First-principles data

According to PBEsol on r2SCAN geometries, one impact of a neutral 35 eV Ar atom on unterminated amorphous Al₂O₃ (normal incidence, aimed 0.1 Å from the highest atom (O), path passing 0.10 Å from O at the top and 1.49 Å from Al 0.5 Å below the top, slab at 0 K) (remark: not checked against measurements; one trajectory, not a mean; a learned potential made the glass) has a ΔE from the pre-impact slab and free projectile to the relaxed slab and everything that left it, at rest of 1.59 eV.
At the GGA-PBEsol level, the tetragonal (P42/nmc) phase of Hf₀.₅Zr₀.₅O₂ doped with Ba on 6.25% of cation sites, with 3.12% of the O sites vacant for charge compensation (epitaxially strained to the (111) plane of the polar phase at 0% biaxial strain, in its own lowest-energy orientation, single Hf₁₅Zr₁₅Ba₂O₆₂ SQS) (remark: not checked against measurements; the tetragonal cell is distorted, and is tetragonal only on average) shows a mean optical dielectric constant of 5.25.
According to r2SCAN on r2SCAN+rVV10 geometries, a surface Al atom (bonded to 3 N, and to C of the adsorbate; level with the adsorbate-free surface's top heavy atom) beside intact adsorbed GaEt3 on bare AlN(10-10) (coverage 1.08 per nm²) (remark: at best metastable, as a reacted form is lower) has an Al Bader charge (ground state) of 2.39 e and a Bader charge of Al with the core hole (hole charge included) of 2.57 e.
According to harmonic transition-state theory on RPBE//rev-vdW-DF2, the reaction Ru(CH2CHCHCH2)(PhEt)* → Ru(CH2CHCHCH2)* + PhEt* on Ru(10-15) precovered with 5.9 CO per nm² (1.69 nm² cell, PhEt: ethylbenzene) (remark: any barrier to entering the layer is left out; the saddle is mainly another motion than the bond's breaking; may be too fast, as any rise to the separated fragments isn't counted) has a log₁₀ of the reaction probability per gas-surface collision at 300 °C, without blocking by the layer of -7.9.
According to ωB97M-V/C-PCM//B3LYP-D4, the wet chemical oxidation of the Ga-As bond in GaAs (cluster model Ga(OH)₂(H₂O)-AsH₂) by aqueous Cl₂ (3 more waters included explicitly, 1 mol dm⁻³ etchant, oxidation proceeds stepwise) (remark: this method missed its lab check; no saddle was found, so a constrained structure stands in for it; in ωB97M-V/SMD it lies below a neighboring minimum, so is no barrier from that side; includes the metal's uptake of water; the metal may hold too few waters) has a ΔG_TS1 vs. separate reactants (As-Cl forms, Cl-Cl breaks, 25 °C) of -4.1 kJ mol⁻¹.
At the LAK on r2SCAN+rVV10 geometries level, 2H-MoTe₂ (P63/mmc) containing 1.6×10²¹ cm⁻³ substitutional I_Te defects (6.25% of Te sites) (bulk, supercell with neutral dopants, fixed undoped r2SCAN+rVV10 lattice, Wyckoff site symmetry 3m, spin-orbit coupling omitted) (remark: not checked against measurements; another form is close in energy, and other methods may prefer it; its carriers are neither clearly free nor bound) shows an E_V(doped) − E_V(undoped) with the host cores aligned of -0.069 eV, an unfolded spectral weight of the valence band maximum of 93 % and an I character at the top of the valence band of 0.4 %.
At the HSE06 hybrid DFT level, the (Oᵢ + Ti_Si) complex in 4H-SiC (most stable configuration of each charge state) (remark: not checked against measurements) shows a trace of the relaxation volume tensor for q = +1, E_F at the VBM of 14.1 Å^3, a relaxation volume at charge +1, Fermi level at the bottom of the conduction band of 14.5 Å^3, a slope of defect formation energy vs. (001) biaxial tensile strain, charge state +1, Fermi level at VBM of -561 meV/%, a strain derivative of the defect formation energy for uniaxial stress along [100] (tensile strain positive), charge state +1, E_F at the VBM, minimum over defect orientations of -274 meV/% and a maximum strain derivative of the defect formation energy over orientations, uniaxial tension along [100], charge state +1, Fermi level at the VBM of -119 meV/%.
At the r2SCAN+rVV10 level, a gain peak (mostly the umbrella of CH3 bonded to C) in the infrared difference spectrum (after less before, reacting groups only, field normal to the surface, 20 cm-1 line width) of the step O-MoCl4* + BEt3 → O-MoEtCl3* + BEt2Cl (earlier: MoCl5 binds at O-H and loses Cl as HCl) on hydroxylated (101) face of α-cristobalite SiO₂ with 4.9 OH nm⁻² present as single silanols (cell area 1.6 nm²) (remark: not checked against measurements; the product may have lower forms) shows a gain in integrated IR intensity per cell, taken as that of one line of matching height of 9.0 km/mol.
According to r2SCAN meta-GGA, the (Hᵢ + Mg_C) complex in diamond (C) (charge 0, Cs symmetry, atom: the defect's H, with 1 C and 1 Mg as neighbours) (remark: may depend on the cell's size and k-points) has a largest eigenvalue of the on-site force-constant matrix (all other atoms held fixed) of 47.8 eV/Å², a middle eigenvalue of the on-site force-constant matrix with all other atoms held fixed of 5.12 eV/Å², an on-site force constant along the softest direction (all other atoms fixed) of 4.16 eV/Å² and a harmonic zero-point energy difference (H minus D) of 102 meV.
According to transition-state theory on HSE06-D3(BJ)//r2SCAN+rVV10 with a ωB97M-V cluster correction, the etch step (*Ge)3GeH + MeOH(g) → (*Ge)3Ge(OCH3) + H2(g) (MeOH replacing H) on H/Ge(111) at a coverage of one H on every top-layer Ge atom (1.25 nm² surface cell) (remark: r2SCAN+rVV10 missed its lab check on barriers) has a log10 of the rate of passage through the TS in s⁻¹ per free site from the gas-phase reactant at 1 Torr and 25 °C of -25.0, a log10 of the rate of passage through the TS in s⁻¹ per free site from the gas-phase reactant at 1 Torr and 250 °C of -13.5, a log10 of the rate of passage through the TS in s⁻¹ per free site from the gas-phase reactant at 1 Torr and 600 °C of -7.1, a common logarithm of the rate coefficient in s⁻¹ for crossing the barrier from the adsorbed state at 25 °C of -17.7 and a common logarithm of the rate coefficient in s⁻¹ for crossing the barrier from the adsorbed state at 250 °C of -5.2.
At the rev-vdW-DF2 level, CO₂ on Al-terminated RuAl(100) with 11.2 preadsorbed CO per nm² (surface cell area 1.07 nm²) (remark: an adsorbed state may be short-lived) shows a Bader charge on the adsorbate (net) of 0.00 e, an adsorption-induced work function shift Δφ of 0.01 eV and a maximum harmonic vibrational wavenumber of the adsorbate of 2343 cm-1.
At the PBE0-D3(BJ)/SMD//B3LYP-D4 level, the aqueous oxidation of the Si-Si bond of SiH(OH)-Si on an edge of a ten-atom cage cut from silicon and capped with H, as on a (100) face (a cluster model of silicon) by peracetic acid with HF (3 further explicit waters, etchant at 1 mol/L, its parts already together, multistep oxidation) (remark: this method missed its lab check) shows a Gibbs free energy of association of the separated reactants into the reactant complex at 25 °C of 16.4 kJ mol⁻¹, a ΔG at 25 °C from the separated reactants to the first transition state (Si–O bond formation with hydrogen transfer) of 70.9 kJ mol⁻¹, a ΔG of the adduct intermediate with respect to the separate reactants at 25 °C of 61.7 kJ mol⁻¹, a Gibbs free energy of TS2 (Si–O bond formation, Si–Si and O–O bond cleavage) relative to the separated reactants at 25 °C of 64.4 kJ mol⁻¹ and a product-complex free energy at 25 °C, referenced to the free reactants of -470.9 kJ mol⁻¹.
At the ωB97X-D3(BJ) level, gaseous Pt(CO)2(NMe3) (name: dicarbonyl(trimethylamine)platinum) shows a Hirshfeld charge on Pt of 0.07 e, a charge per CO ligand (Hirshfeld) of -0.12 e and a Hirshfeld charge on the trimethylamine ligand of 0.16 e.
According to transition-state theory on r2SCAN+rVV10, the etch step (*Si)2(*SiF)SiF → the surface without it + SiF2(g) (SiF2 leaving, with its neighbour's F; doped with P; P in place of a subsurface Si, two bonds from the site) on (2×1)-reconstructed Si(100) surface with each dimer atom capped by a single F (1.18 nm² surface cell) (remark: this method missed its lab check on barriers; a state is metallic, and so sensitive to the k-mesh; for the first to leave a perfect terrace; for very heavy doping, and the dopant's effect is uncertain by about 0.1 eV; the products lie above the transition state; the saddle may be that of another motion) has a log10 of the first-order rate constant (s⁻¹) for crossing the reaction barrier at 25 °C of -49.8, a log10 of the first-order rate constant (s⁻¹) for crossing the reaction barrier at 250 °C of -21.5 and a log10 of the first-order rate constant (s⁻¹) for crossing the reaction barrier at 600 °C of -6.4.
According to ωB97M-V//r2SCAN+rVV10, the reaction Ni* + F* + HI(g) → NiI* + HF(g) at a top Ni atom (originally bonded to 5 F) on NiF₂(110) facet (1.20 nm² surface cell) (remark: not checked against measurements) has a ligand uptake energy (negative = exothermic) of -0.41 eV.
According to rev-vdW-DF2, Ni(iPr-amd)2 adsorbed on Al/Ni-terminated NiAl(110) precovered with 21.9 Ni per nm² (1.64 nm² cell, iPr-amd: N,N'-diisopropylacetamidinate) (remark: this method missed its lab check on clean surfaces; it binds differently on the clean surface) has an adsorption energy difference from the bare surface (positive if weaker) of -2.50 eV.
At the HSE06 on r2SCAN geometries level, an O atom (bonded to 3 In; 2.26 Å from the defect) at an O vacancy holding two H (charge +2; as one H on metal and a hydroxyl; the missing O was bonded to 2 In and 1 Ga; nearest metals Ga at 1.8 Å, In at 2.0 Å, In at 2.3 Å, In at 3.2 Å and In at 3.5 Å) in amorphous In-Ga-Zn oxide (In:Ga:Zn = 10:1:1) (remark: such values missed their lab check; a learned potential made the glass) shows a ¹⁷O NMR quadrupolar coupling parameter C_Q of 4.21 MHz.
According to harmonic transition-state theory on rev-vdW-DF2, the reaction Co(acac)3* → Co(CH3C(O)CHC(CH2)O)(acac)2* + H* on Si-terminated CoSi2(111) precovered with 2.0 N(CH3)2 per nm² (1.49 nm² cell, acac: acetylacetonate) (remark: this method missed its lab check on clean surfaces' barriers; may be too fast, as any rise to the separated fragments isn't counted) has a log10 of the rate constant of the forward reaction in s⁻¹ at 200 °C of -1.5, a log10 of the rate constant of the forward reaction in s⁻¹ at 300 °C of 0.7, a log10 of the rate constant of the forward reaction in s⁻¹ at 400 °C of 2.2 and a log₁₀ of the reaction probability per gas-surface collision at 300 °C, without blocking by the layer of -10.9.
At the binary-encounter-Bethe (BEB) theory on G0W0 levels//ωB97X-D3(BJ) level, gaseous PH2Et (name: ethylphosphine) (remark: this method missed its lab check) shows a maximum of the total ionization cross section σ_ion(E) for electron collisions of 10.7 Å².
According to rev-vdW-DF2, dissociation of adsorbed SiH₂I into SiH₂* and I* on Si-terminated Mo₅Si₃(110) has a Si-I bond length in the transition state (breaking bond) of 2.79 Å, an abs(ν_imag) at the TS, rigid slab of 46 cm-1, a total net Bader charge of the adsorbed species in the TS geometry of -0.33 e and a ZPE correction to the forward barrier of -0.02 eV.
According to r2SCAN + one-dimensional multiphonon theory with HSE06 coupling, the (Hᵢ + C_N) complex in beta-Si₃N₄ in P6₃/m, hexagonal (at the N site with 3 Si neighbors (average distance 1.74 Å), spin moment 1 μB in the -1 charge state and 0 μB in the -2 charge state, with the -2 charge state in a metastable structure) (remark: one charge is never the lowest (negative U); the pair isn't bound at some charges; such values missed their lab check badly, and real capture can be far faster) has an electron capture cross section by direct multiphonon emission at 300 K for the defect in charge state -1 of 6.4e-23 cm².
At the PBEsol on HSE06 geometries level, Co on Ge's site in rutile GeO2 in P42/mnm (charge -2, spin 3/2, about D2h symmetry, nucleus: O with 2 Ge at 1.81 Å and 1 Co at 2.01 Å, 2.01 Å from the atom with the most spin, mean of 2 alike) shows a ¹⁷O isotropic hyperfine coupling constant of -28.2 MHz, an anisotropic ¹⁷O hyperfine coupling constant b (A∥ = a + 2b) of -1.89 MHz, an eQV_zz/h at the ¹⁷O nucleus of 6.62 MHz and a site spin magnetisation (Voronoi-cell integration) of 0.059 electrons.
At the B3LYP-D4/C-PCM level, the second intermediate in the aqueous oxidation of the Si-H bond of SiH(SiH3)(OH)-H (a cluster model of silicon) by peracetic acid (3 further explicit waters, etchant at 1 mol/L, multistep oxidation; at this point: adduct) shows a Si–H(leaving group) distance of 1.479 Å.
At the transition-state theory on r2SCAN+rVV10 level, the reaction La-O + H2S → La-SH + H-O of one molecule with one La-O bond in La₂Si₂O₇ (amorphous) (one typical site: 2.43 Å bond, attacked La with 6 O neighbors, leaving O with 1 Si and 2 La neighbors, angles to the bond 116° and 136°) (remark: not checked against measurements; a learned potential made the glass; other bonds change too; the search is unsure in glasses with a metal; rough, as the saddle's unstable mode wasn't resolved; the attacked bond doesn't fully break; a higher saddle may lie on the way; no tunnelling or back reaction) shows a log10 rate coefficient (s⁻¹, molecule already at the bond, 400 °C) of 8.0, a log10 of the reaction rate per bond in s⁻¹ at 400 °C, in equilibrium with the gas at 1 bar of -6.7, a log10 rate coefficient (s⁻¹, molecule already at the bond, 900 °C) of 10.0 and a log10 of the reaction rate per bond in s⁻¹ at 900 °C, in equilibrium with the gas at 1 bar of -1.9.
According to r2SCAN on HSE06 geometries, S on O's site next to Ta on Hf's site in monoclinic HfO2 in P21/c (charge -1, spin 1, on the O site with 3 Hf at a mean 2.08 Å, about C1 symmetry, nucleus: O with 3 Hf at 2.12 to 2.24 Å and 1 Ta at 2.16 Å, 2.16 Å from the atom with the most spin) has an eQV_zz/h at the ¹⁷O nucleus of -0.82 MHz and a site spin magnetisation (Voronoi-cell integration) of 0.079 electrons.
At the r2SCAN with a full core hole level, an O atom (neighbours Ga at 1.85 Å (which has 3 O), Zn at 1.95 Å (4 O), In at 2.06 Å (6 O); 3.23 Å from the defect) at an O vacancy (charge 0; the missing O was bonded to 3 Ga; nearest metals Ga at 1.4 Å, Ga at 1.6 Å, Ga at 2.1 Å, Ga at 2.8 Å and Ga at 3.4 Å) in amorphous multicomponent oxide with In, Ga and Zn cations in a mole ratio of 1:4:1 (broadening of 1 eV, energy axis shifted so the ZnO peak matches experiment) (remark: such values missed their lab check; a learned potential made the glass) shows an O K-edge absorption onset at a cross section of 0.25 Mb of 531.75 eV, an absorption-weighted mean photon energy ⟨E⟩ at the O K edge from 528 to 548 eV of 538.87 eV, an E_peak (O K-edge XAS, peak 1 of 3) of 535.9 eV, a position of the 2nd of 3 oxygen K-edge absorption peaks of 539.2 eV and an energy of the 3rd of 3 peaks in the O K-edge XAS spectrum of 544.5 eV.
At the RPBE ΔSCF on r2SCAN+rVV10 geometries level, a C atom (in C5H5Co; bonded to H, 2 C and Co; one of 5 alike) of the adsorbed product of the step CoCp2 → Co(C5H5)* + C5H5* on clean W(110) surface (at a coverage of 0.88/nm²) (remark: not checked against measurements; the product may have lower forms) shows an E_B(C 1s) + Φ(adsorbate-free surface) − E_B(C 1s of C bonded to 4 H in gas-phase CH₄) of -1.68 eV.
According to transition-state theory on PBEsol with r2SCAN+rVV10's prefactor, a single Zn adatom at a close-packed step on the Ir(100) surface (remark: the same calculation in r2SCAN+rVV10 missed its lab check on barriers) has a downhill hop rate across the step edge, per path, 25 °C of 0.00081 s⁻¹, a downhill hop rate across the step edge, per path, 100 °C of 1.2 s⁻¹, a downhill hop rate across the step edge, per path, 250 °C of 4900 s⁻¹ and a downhill hop rate across the step edge, per path, 400 °C of 500000 s⁻¹.
At the ωB97X-D3(BJ) level, the pre-reaction complex of the gas-phase ligand exchange MoF₅ + SiH₂Cl₂ → MoHF₄ + SiHCl₂F (total electron spin 1/2) shows a S − S(separated reactants) at 298 K and 1 bar of -157.9 J/(mol K), a Mo–Cl distance for the extra bond between the two reactants of 2.65 Å, a Mayer bond order for the additional inter-reactant Mo-Cl bond of 0.43, a Hirshfeld group charge Q of the atoms originating from the first reactant of -0.17 e and a spin density summed over the first reactant's atoms of 0.99.
At the HSE06-D3(BJ) on r2SCAN+rVV10 geometries level, one HF molecule on free-standing monolayer h-BN with a triangular 16-atom hole (ten B and six N) whose 12 rim atoms are replaced by O (the relaxed defect's two sides differ, and one is called the upper) (remark: r2SCAN+rVV10 missed its lab check on the few such cases measured; partly strain, at r2SCAN+rVV10's lattice constant; only a gas that has settled in a well meets a barrier) shows an energy at the top of the permeation barrier, measured from the gas-phase level of -0.255 eV.
At the LAK on r2SCAN geometries level, an In atom (bonded to 5 O at 2.07 to 2.28 Å) in In-Ga-O in the amorphous phase (In:Ga at. ratio 1:1) (pristine, quenched model 8) (remark: such values missed their lab check, which had only other elements; a learned potential made the glass) shows a ¹¹⁵In quadrupolar coupling constant C_Q of 331 MHz.
At the DLPNO-CCSD(T)/CBS//B3LYP-D4 plus ωB97M-V/SMD solvation level, the Si–O bond-breaking reaction between H2O and the organosilicate low-k model compound Si(CH₃)(OH)₂-OSiH₃ in the aqueous phase (neat H₂O, associative path, 2 added explicit H₂O) (remark: this method missed its lab check; in ωB97M-V/SMD it lies below a neighboring minimum, so is no barrier from that side) shows a TS2 free energy referenced to the free reactants (H-transfer step, T = 25 °C) of 120.2 kJ mol⁻¹.